Within PBE, In₂GaAl₃As₆ [Cm] is found to have a mean atomic volume of 25 A^3/atom.
Within PBEsol, NaInI₂O₆ [Pc] ((001) in-plane biaxial strain of -1.5%) is found to have an elastic strain energy of 2.437 meV atom⁻¹ and an avg. in-plane stress (+ = tension) of -1.088 GPa.